According to DFT (r2SCAN), Hg2CdMgTe4 (Pmm2) has a calculated band gap of 0.64 eV.

According to DFT (PBEsol), InGa4Sb5 (Imm2) has a calculated band gap of 0.00 eV.

At the PBEsol+D3 level, Ag6GeSO8 (I41/amd) (-0.5% biaxial strain parallel to (001)) shows a calculated band gap of 0.00 eV.

At the hybrid DFT (HSE06) level, ZnCd3MgS3Se2 (Cm) (Cm configuration, 42% heteroatomic pairs) shows a calculated band gap of 2.15 eV.

According to DFT (PBEsol), BaSrCa4P2Bi2 (P4mm) (P4mm configuration, 100% heteroatomic pairs) has a calculated band gap of 1.06 eV.

According to BEEF-vdW, C4SO7 (R3) has a calculated band gap of 2.35 eV.

At the hybrid DFT (HSE06) level, LaPd (Cmcm) shows a calculated band gap of 0.00 eV.

According to HSEsol, a sheet of Nb2S3Te has a calculated band gap of 0.00 eV.

At the hybrid DFT (HSE06) level, CaMn2O5 (Pmmn) (on the lattice of CaV2O5) shows a calculated band gap of 1.79 eV.

At the hybrid DFT (HSE06) level, CsYbO2 (R-3m) (remark: 4f levels left out) shows a calculated band gap of 3.85 eV.

At the hybrid DFT (HSE06) level, Sb2CrO2S3 (I4/mmm) (AFM, alternating (110) planes) shows a calculated band gap of 0.00 eV.

At the HSE06+D3(BJ) level, Ga4Au4Se7Te (P3m1) shows a calculated band gap of 0.00 eV.

According to hybrid DFT (HSE06), InHf4C2Sb (P-6m2) (at a pressure of 7.5 GPa) has a calculated band gap of 0.00 eV.

At the hybrid DFT (HSE06) level, Zn3Ir5 (Cmmm) shows a calculated band gap of 0.00 eV.

According to DFT (r2SCAN), TiMg6O8 (Fm-3m) (uniaxial strain ∥ [001]: -1%) has a calculated band gap of 4.12 eV.

According to hybrid DFT (HSE06), RaMgAsH (P3m1) has a calculated band gap of 2.57 eV.